Simulation summary

the reaction Ir(MeCp)(cod)* → Ir(MeCp)* + cod* on Ir(211) precovered with 1.1 (MeCp) per nm², 1.82 nm² cell, cod: 1,5-cyclooctadiene | r2SCAN+rVV10//rev-vdW-DF2 (remark: the same calculation in rev-vdW-DF2 missed its lab check on clean surfaces' barriers; DFT didn't follow the whole path; it binds differently on the clean surface; the clean surface's value is doubtful) | transition-state energy relative to that on the clean surface, both referenced to the gas phase: 0.75 eV
reaction Rh(MeCp)(chd)* → Rh(cyclo[C(CH2)CHCHCHCH])(chd)* + H* on Rh(211) precovered with 7.9 O per nm², 1.78 nm² cell, chd: 1,3-cyclohexadiene | r2SCAN+rVV10//rev-vdW-DF2 (remark: the same calculation in rev-vdW-DF2 missed its lab check on clean surfaces' barriers; the layer rearranges into a higher form than its reference, and a lower one may exist; the slab's lower magnetic state isn't used; it binds differently on the clean surface) | transition-state energy relative to that on the clean surface, both referenced to the gas phase: 2.09 eV
elementary step SiH3N(CH3)2(ads) → SiH2N(CH3)2(ads) + H(ads) on NiSi(111) terminated by both Ni and Si, at a 1-dimethylamino-2-propoxide precoverage of 1.9 nm⁻², 1.54 nm² cell, dmap: 1-dimethylamino-2-propoxide | r2SCAN+rVV10//rev-vdW-DF2 (remark: the same calculation in rev-vdW-DF2 missed its lab check on clean surfaces' barriers; the layer has a lower arrangement that the search missed; it binds differently on the clean surface; the clean surface's cell may differ in width; the clean surface's value is doubtful) | transition-state energy relative to that on the clean surface, both referenced to the gas phase: 0.22 eV
reaction Mo(C6H6)2* + O* → Mo(cyclo[CCHCHCHCHCH])(C6H6)* + OH* on Mo(110) precovered with 9.1 O per nm², A = 1.75 nm² | rev-vdW-DF2 (remark: this method missed its lab check on clean surfaces' barriers; the barrier may be far too high, as the path may not begin at the reactant's lowest pose; the clean surface's cell may differ in width) | transition-state energy relative to that on the clean surface, both referenced to the gas phase: 0.95 eV
reaction Ru(Me-amd)(CO)* → Ru(CO)* + Me-amd* on Ru(10-15) precovered with 11.8 O per nm², 1.35 nm² cell, Me-amd: N,N'-dimethylacetamidinate | rev-vdW-DF2 (remark: this method missed its lab check on clean surfaces' barriers; the saddle has no imaginary mode on a rigid slab; the search may have missed a lower arrangement of the layer; DFT didn't follow the whole path; it binds differently on the clean surface) | transition-state energy relative to that on the clean surface, both referenced to the gas phase: 3.26 eV